{"compound": "theta-Al2O3", "system": "O vacancy, charge -1, spin 1/2, on the O site with 3 Al at a mean 1.79 Å, about Cs symmetry", "method": "HSE06", "integrated spin density summed over all Al sites [electrons]": 0.69, "integrated spin density summed over all O sites [electrons]": 0.31}
{"compound": "wurtzite AlN", "space_group": "P6_3mc", "system": "Al vacancy paired with an interstitial H atom, charge +1, spin 3/2, about Cs symmetry", "method": "PBEsol on HSE06 geometries", "remark": "a state with opposed spins is lower; the ground state is unsure", "integrated spin density summed over all Al sites [electrons]": 0.07, "integrated spin density summed over all H sites [electrons]": 0.04, "integrated spin density summed over all N sites [electrons]": 2.89}
{"compound": "quartz (SiO2)", "space_group": "P3_221", "system": "Al-for-Si substitution paired with a Ge-for-Si substitution, charge 0, spin 1/2, about C1 symmetry", "method": "r²SCAN on HSE06 geometries", "remark": "HSE06, which gave the structure, may spread the hole too far", "integrated spin density summed over all Al sites [electrons]": -0.01, "integrated spin density summed over all Ge sites [electrons]": -0.01, "integrated spin density summed over all O sites [electrons]": 1.03, "integrated spin density summed over all Si sites [electrons]": -0.01}
{"compound": "rutile GeO2", "space_group": "P4_2/mnm", "system": "Al-for-Ge substitution, charge 0, spin 1/2, about Cs symmetry", "method": "HSE06", "integrated spin density summed over all Al sites [electrons]": -0.01, "integrated spin density summed over all Ge sites [electrons]": -0.02, "integrated spin density summed over all O sites [electrons]": 1.03}
{"compound": "ordered Hf0.5Zr0.5O2", "space_group": "Pc", "system": "Al-for-Hf substitution, polar orthorhombic phase, Hf and Zr in alternate (001) planes, charge +1, spin 1, about C1 symmetry", "method": "PBEsol on HSE06 geometries", "remark": "a lower, rearranged state exists", "integrated spin density summed over all Al sites [electrons]": -0.01, "integrated spin density summed over all Hf sites [electrons]": -0.02, "integrated spin density summed over all O sites [electrons]": 2.05, "integrated spin density summed over all Zr sites [electrons]": -0.03}
{"compound": "diamond cubic Si", "system": "substitutional Al impurity paired with an interstitial Ni atom, charge 0, spin 1/2, about Cs symmetry", "method": "PBEsol on HSE06 geometries", "integrated spin density summed over all Al sites [electrons]": 0.08, "integrated spin density summed over all Ni sites [electrons]": 0.16, "integrated spin density summed over all Si sites [electrons]": 0.76}
{"compound": "α-GaN", "system": "Al-for-Ga substitution paired with a Ga vacancy, charge -1, spin 1, about C1 symmetry", "method": "DD-PBE0 on HSE06 geometries", "integrated spin density summed over all Al sites [electrons]": 0.00, "integrated spin density summed over all Ga sites [electrons]": -0.02, "integrated spin density summed over all N sites [electrons]": 2.02}